First-principles data

germanium-I, Mo_{Ge}, at the measured lattice, charge 0, spin 1, about Td symmetry, nucleus: Ge with 4 Ge at 2.45 Å, 4.03 Å from the atom with the most spin, mean of 12 alike by r2SCAN on HSE06 geometries (remark: the isotropic part lacks core polarization) => isotropic ⁷³Ge hyperfine coupling a -6.31 MHz, axial ⁷³Ge hyperfine coupling b (A∥ = a + 2b) -0.39 MHz
O-covered Ir(111) (0.25 ML, fcc sites, 2×2), O atom (bonded to S) of intact adsorbed SOCl2, coverage 0.98 per nm² by r2SCAN ΔSCF on r2SCAN+rVV10 geometries (remark: not checked against measurements; at best metastable, as a reacted form is lower) => core-level O 1s binding-energy shift (relative to O bonded to S in gaseous SOCl2, after adding the adsorbate-free surface's work function) -2.65 eV, initial-state part of the O 1s shift (relative to O bonded to S in gaseous SOCl2, after adding the adsorbate-free surface's work function) -0.02 eV, final-state (screening) part of the O 1s shift (relative to O bonded to S in gaseous SOCl2, after adding the adsorbate-free surface's work function) -2.63 eV
beta-trisilicon tetranitride (No. 176), C_{Si}-Hf_{Si} pair, net spin 1 μB at charge -1 and 0 μB at charge -2 by DD-r2SCAN (remark: it has rearranged away from the named sites) => mass-weighted displacement ΔQ between the charge states (-1/-2) 6.11 amu^½ Å, largest displacement of an atom between the charge states (-1/-2) 1.16 Å
oxygen interstitial in the subsurface region of PtSi(011) (Si-terminated), axes b < a < c, the most weakly bound atom of an adsorbed layer of 5.1 O atoms/nm² (4 per cell), with the others left on the surface, most stable site 2.37 to 4.73 Å deep by rev-vdW-DF2 (remark: the layer reconstructs the surface, and other reconstructions may be lower; a host atom moved far off its site) => largest displacement of a host atom (in the cell, from all its O atoms together) 1.55 Å, strain energy of the host lattice (in the cell, from all its O atoms together) 4.10 eV
O vacancy near the Al2O3/In-terminated InP(001) interface, 1.1 Å into the amorphous Al2O3 from interface 1, the upper cation-terminated (001) face of InP against Al2O3, at a site bonded to 2 Al + 1 In by HISS (remark: one site in one model; the same calculation in HSE06 missed its lab check) => transition level above valence band of InP (+1/0) 1.38 eV
the reaction H2O* → OH* + H* on Mo(110) precovered with 6.2 I per nm², 1.12 nm² cell by harmonic transition-state theory on r2SCAN+rVV10//rev-vdW-DF2 (remark: the same calculation in rev-vdW-DF2 missed its lab check on clean surfaces' barriers; any barrier to entering the layer is left out) => log10 of the reaction probability per collision from the gas (300 °C, if the layer doesn't block it) -2.5
In-Ga-Zn oxide (amorphous, 5:1:3 metal atomic ratio), O atom (bonded to 4 In; 3.09 Å from the defect) at an O vacancy holding two H (charge +2; as one H on metal and a hydroxyl; the missing O was bonded to 2 In and 2 Zn; nearest metals In at 1.9 Å, Zn at 2.1 Å, Zn at 2.2 Å, In at 2.6 Å and Zn at 3.7 Å) by r2SCAN meta-GGA (remark: such values missed their lab check; a learned potential made the glass) => quadrupole coupling C_Q of ¹⁷O 2.10 MHz, field-gradient asymmetry η 0.89
tetragonal strontium titanium trioxide, Ni_{Ti}, charge -1, spin 1/2, about C1 symmetry, nucleus: Ni with 6 O at 1.90 to 2.06 Å, part of the defect and with the most spin by r2SCAN on HSE06 geometries (remark: transition-metal guests' couplings missed their lab check; much of the isotropic part may be the PAW potential's error; some of the distortion may be the host's own; the orbital term is left out, and may be large) => isotropic ⁶¹Ni hyperfine coupling a 45.8 MHz
gaseous CoCl2(thf), name: dichloro(tetrahydrofuran)cobalt by binary-encounter-Bethe (BEB) theory on Hartree-Fock orbitals with an ωB97M-V threshold (remark: not checked against measurements) => total electron-impact ionization cross section at 70 eV 19.3 Å², total electron-impact ionization cross section at 100 eV 19.2 Å², total electron-impact ionization cross section at 200 eV 15.7 Å², total electron-impact ionization cross section at 500 eV 9.56 Å², total electron-impact ionization cross section at 1000 eV 5.90 Å²
amorphous indium gallium oxide with an atomic In:Ga ratio of 1:2, Ga atom (neighbours O at 1.81, 1.87, 1.92, 2.08 and 2.08 Å; nearest metal In at 3.06 Å; 2.73 Å from the defect) at interstitial H (charge +1; as a hydroxyl; nearest metals In at 2.5 Å, In at 2.5 Å, In at 2.7 Å, Ga at 2.7 Å and Ga at 2.7 Å) by HSE06 on r2SCAN geometries (remark: such values missed their lab check; a learned potential made the glass) => quadrupole coupling C_Q of ⁷¹Ga 22.1 MHz, field-gradient asymmetry η 0.88
anatase titanium(IV) oxide (No. 141), Ni_{Ti}, net spin 1 μB at charge -1 and 2 μB at charge -2 by HISS (remark: a lower electronic state was found; such barriers missed their lab check, and real ones can be far lower) => classical capture barrier from the configuration-coordinate curves (electron capture at charge -1) 0.35 eV, Marcus capture barrier (electron capture at charge -1) 0.28 eV
the gas-phase ligand exchange Sn(C2H5)Cl + Zn(C2H5)2 → Sn(C2H5)2 + Zn(C2H5)Cl by ωB97X-D3(BJ) => Sn-Cl distance (reacting bond in the first reactant) 2.37 Å, Sn-Cl Mayer bond order (reacting bond in the first reactant) 0.95, Hirshfeld charge on the Sn in the first reactant 0.41 e, Zn-C distance (reacting bond in the second reactant) 1.96 Å, Zn-C Mayer bond order (reacting bond in the second reactant) 0.97, Hirshfeld charge on the Zn in the second reactant 0.48 e
HfZrO4 (Pc), N on O's site next to Y on Zr's site, an ordered alloy, in its lowest form at each charge by HSE06 hybrid DFT (remark: not checked against measurements) => change in formation energy at a hydrostatic volume change of -1.5% (charge 0) 204 meV, change in formation energy at a hydrostatic volume change of +1.5% (charge 0) -198 meV, change in formation energy at -2% biaxial strain in the (001) plane (charge 0) 277 meV, change in formation energy at +2% biaxial strain in the (001) plane (charge 0) -269 meV, change in formation energy at -1% strain under uniaxial stress along [100] (charge 0) -39 meV, change in formation energy at +1% strain under uniaxial stress along [100] (charge 0) 34 meV
α-aluminum(III) oxide, Mg_{Al}-H_{i} pair, net spin 2 μB at charge +2 and 1 μB at charge +1 by r2SCAN meta-GGA (remark: it has rearranged away from the named sites; one charge is never the lowest (negative U); one charge would lose its carrier to a band; such energies were too low in their lab check) => vertical emission energy if radiative (electron capture at charge +2) 6.46 eV, vertical photoionization energy (hole release from charge +2) 0.69 eV
V_As with 2 H added near the interface of Al2O3 on As-terminated In0.5Ga0.5As(001), 1.1 Å into the In0.5Ga0.5As from interface 1, the upper As-terminated (001) face of In0.5Ga0.5As against Al2O3 by r2SCAN meta-GGA (remark: one site in one model; this method missed its lab check) => Ga-H bond length (charge state +1) 1.585 Å, harmonic Ga-H stretch wavenumber (charge state +1) 1777 cm-1, anharmonic Ga-H stretch wavenumber (charge state +1) 1704 cm-1, harmonic Ga-D stretch wavenumber (charge state +1) 1266 cm-1, anharmonic Ga-D stretch wavenumber (charge state +1) 1229 cm-1
bare, unpassivated (-111) surface of the monoclinic polymorph of ZrO2, surface Zr atom (bonded to 5 O, and to C of the adsorbate; 1.0 Å below the adsorbate-free surface's top heavy atom) beside reacted CF2 (split into CF (on O and Zr) and F (on Zr)), coverage 0.75 per nm² by HSE06 ΔSCF on r2SCAN+rVV10 geometries (remark: its lab check passed, but had no case like this; other products may be lower; less sure for a transition metal in a compound) => core-level Zr 3d5/2 binding-energy shift (relative to the substrate's own line) -0.03 eV
In-Ga-Zn oxide (amorphous, 3:2:1 metal atomic ratio), Ga atom (neighbours O at 1.82, 1.83, 1.90 and 1.97 Å; nearest metal Ga at 2.82 Å; 1.86 Å from the defect) at an O vacancy (charge +2; the missing O was bonded to 1 In and 2 Ga; nearest metals Ga at 1.9 Å, Ga at 2.1 Å, In at 2.1 Å, In at 3.3 Å and Ga at 3.5 Å) by HSE06 on r2SCAN geometries (remark: such values missed their lab check; a learned potential made the glass; includes a lasting rearrangement of the glass) => quadrupole coupling C_Q of ⁷¹Ga 25.3 MHz, field-gradient asymmetry η 0.34
Mg+W co-substituted rocksalt AlN (cation-site fractions: 6.25% Mg, 2.08% W), stress-free, one quasi-random Al44Mg3WN48 cell by DFT (PBEsol) (remark: the same calculation in r2SCAN+rVV10 missed its lab check) => energy relative to the wurtzite phase 156.6 meV per formula unit
α-cristobalite SiO2(101) slab with single (Q3) silanols at a coverage of 4.9 nm⁻², O atom (in C10H10O3Sc; bonded to C and O; accepting an H bond from O; one of 2 alike) of the adsorbed product of the step O-Sc(C5H5)2* + O3 → O-Sc(C5H5)(C5H5O3)* (earlier: ScCp3 binds at O-H and loses Cp as CpH), coverage 0.61 per nm² by r2SCAN+rVV10 (remark: the product may have lower forms) => bond length O-C 1.47 Å, bond length O-O 1.47 Å, hydrogen-bond length from H to its acceptor (accepted from O) 1.81 Å, height above the adsorbate-free surface's top heavy atom 1.7 Å
vapor-phase conversion of Rh(CH2CHCH2)(CO) into Rh(CH2CHCH2)(NH2)2(CO) via N2H4 oxidative addition by CCSD(T)//ωB97X-D3(BJ) (remark: the same calculation in ωB97M-V missed its lab check on activation energies; spin-contaminated; its basis overbinds saddles with such heavy atoms, so the barrier is probably too low) => activation enthalpy at 298 K (from separated reactants, singlet path) 36.4 kJ/mol
Al7BN8 (Cm), Co on B's site, an ordered alloy by DD-RSH-CAM (remark: a charge may not be stable; this method missed its lab check) => highest stable charge 2 e
Si2N2O (Cmc21), Ni on Si's site, net spin 4 μB at charge 0 and 3 μB at charge -1 by DD-r2SCAN (remark: the spin is unsure) => mass-weighted displacement ΔQ between the charge states (0/-1) 1.29 amu^½ Å, largest displacement of an atom between the charge states (0/-1) 0.10 Å
2H-moly disulfide (No. 194), Ti_{Mo}-H_{i} pair, 2H polytype, at the measured lattice, charge -1, atom: S with 1 Ti at 2.39 Å and 2 Mo at 2.41 Å, 2.4 Å from the defect by HSE06 ΔSCF on r2SCAN geometries (remark: such values missed their lab check, which had only other elements) => core-level S 2p binding-energy shift (relative to the perfect crystal) -0.97 eV
Ni(tmeda) adsorbed on Ni/Si-terminated NiSi(010) (axes b < a < c), tmeda: tetramethylethylenediamine by optB88-vdW//rev-vdW-DF2 (remark: the same calculation in rev-vdW-DF2 missed its lab check) => formation energy (against Ni(s), CH4(g), NH3(g) and H2(g)) 3.41 eV